First-principles data

When wurtzite SiC (initially wurtzite) is calculated with SCAN (remark: doubtful: it includes the strain energy of another functional's geometry), the ΔE relative to P3m1 is 4.71 meV atom⁻¹.